r2SCAN+rVV10 gives Rb2(OH)Br in P21/m a formation energy of -1.66 eV per atom.